DFT results

Crystal  Symmetry  Theory  4p-projected electron count per Ga site in the occupied bands  Centre of gravity of the occupied Ga 4p states with respect to the Fermi energy [eV]
Y2ScGa2  P4/mbm  r2SCAN meta-GGA  2.6  -1.45